1. ordered Ga₀.₁₂₅Al₀.₈₇₅N in Cm, substitutional Sn on the Al site, at the 4b lattice site of an ordered alloy, with 4 nitrogen neighbours averaging 1.89 Å from the site, atoms exchanged with the pure elemental phases: r²SCAN with HSE06 band edges (remark: not checked against measurements) midgap formation energy 4.15 eV, energetically most favorable charge state, Fermi level halfway between VBM and CBM 1 e
2. 2H-MoSe2 in P63/mmc, Br on Se's site, with the pure elements as reservoirs: DFT-HSE06 (remark: not checked against measurements) midgap formation energy 1.20 eV, energetically most favorable charge state, Fermi level halfway between VBM and CBM 1 e, E_f(q = +1, E_F = E_VBM) 0.50 eV, E_f(q = 0, E_F = E_VBM) 1.43 eV, E_f(q = -1, E_F = E_VBM) 2.79 eV
3. α-Si₃N₄ in P31c, substitutional P on the Si site, Wyckoff 6c, CN = 4 (N), d_avg = 1.73 Å, μ_i = μ_i(elemental phase): rev-vdW-DF2 with HSE06 band edges (remark: not checked against measurements) midgap formation energy 3.00 eV, energetically most favorable charge state, Fermi level halfway between VBM and CBM 1 e
4. GeAsSe in Pnna, N interstitial, chemical potentials referenced to the elemental phases: rev-vdW-DF2 with HSE06 band edges (remark: a lower state may be missing; not checked against measurements) midgap formation energy 1.72 eV, energetically most favorable charge state, Fermi level halfway between VBM and CBM 0.00 e
5. wurtzite BeO in P63mc, interstitial Co, with the pure elements as reservoirs: r²SCAN with HSE06 band edges (remark: a lower state may be missing; not checked against measurements) midgap formation energy 8.18 eV, energetically most favorable charge state, Fermi level halfway between VBM and CBM 1 e
6. ordered In₀.₁₂₅Al₀.₈₇₅N in Cm, substitutional Ir on the Al site, at the 4b lattice site of an ordered alloy, with 4 nitrogen neighbours averaging 1.90 Å from the site, atoms exchanged with the pure elemental phases: DFT-HSE06 (remark: a hybrid suits this metal reservoir poorly; not checked against measurements) midgap formation energy 7.13 eV, energetically most favorable charge state, Fermi level halfway between VBM and CBM 0.00 e, E_f(q = +2, E_F = E_VBM) 3.75 eV, E_f(q = +1, E_F = E_VBM) 5.05 eV, E_f(q = 0, E_F = E_VBM) 7.13 eV, E_f(q = -1, E_F = E_VBM) 10.20 eV
7. monoclinic ZrO₂ in P2₁/c, Na interstitial, chemical potentials referenced to the elemental phases: rev-vdW-DF2 with HSE06 band edges (remark: a lower state may be missing; not checked against measurements) midgap formation energy 0.88 eV, energetically most favorable charge state, Fermi level halfway between VBM and CBM 1 e
8. m-HfO₂, substitutional Na on the Hf site, chemical potentials referenced to the elemental phases: rev-vdW-DF2 with HSE06 band edges (remark: not checked against measurements) midgap formation energy 7.15 eV, energetically most favorable charge state, Fermi level halfway between VBM and CBM -3 e
9. zincblende BAs, substitutional Se on the As site, chemical potentials referenced to the elemental phases: rev-vdW-DF2 with HSE06 band edges (remark: not checked against measurements) midgap formation energy 1.35 eV, energetically most favorable charge state, Fermi level halfway between VBM and CBM 1 e
10. tetragonal BaTiO₃, substitutional P on the Ba site, chemical potentials referenced to the elemental phases: rev-vdW-DF2 with HSE06 band edges (remark: the perfect host is probably unstable at 0 K; not checked against measurements) midgap formation energy 3.67 eV, energetically most favorable charge state, Fermi level halfway between VBM and CBM 3 e
11. diamond-cubic Ge in Fd-3m, Mg interstitial, chemical potentials referenced to the elemental phases: r²SCAN with HSE06 band edges (remark: an unsure finite-size correction; a lower state may be missing; not checked against measurements) midgap formation energy 1.89 eV, energetically most favorable charge state, Fermi level halfway between VBM and CBM 2 e
12. ferroelectric LiNbO₃, substitutional Zr on the Li site, chemical potentials referenced to the elemental phases: r²SCAN with HSE06 band edges (remark: not checked against measurements) midgap formation energy -5.49 eV, energetically most favorable charge state, Fermi level halfway between VBM and CBM 3 e
13. B-Ta₂O₅, Ru interstitial, chemical potentials referenced to the elemental phases: rev-vdW-DF2 with HSE06 band edges (remark: a lower state may be missing; not checked against measurements) midgap formation energy 0.48 eV, energetically most favorable charge state, Fermi level halfway between VBM and CBM 2 e
14. ZnInGaO₄ in R3m, substitutional Er on the Zn site, chemical potentials referenced to the elemental phases: DFT-HSE06 (remark: the guest's 4f shell is frozen; not checked against measurements) midgap formation energy -5.27 eV, energetically most favorable charge state, Fermi level halfway between VBM and CBM 1 e, E_f(q = +1, E_F = E_VBM) -6.79 eV
15. CuAu-ordered Ga₀.₅Al₀.₅As, substitutional Ge on the Ga site, ordered compound, μ_i set to the pure elements: r²SCAN with HSE06 band edges (remark: not checked against measurements) midgap formation energy 1.19 eV, energetically most favorable charge state, Fermi level halfway between VBM and CBM 1 e
16. wurtzite ZnO in P63mc, Cr on Zn's site, with the pure elements as reservoirs: rev-vdW-DF2 with HSE06 band edges (remark: not checked against measurements) midgap formation energy -1.33 eV, energetically most favorable charge state, Fermi level halfway between VBM and CBM 2 e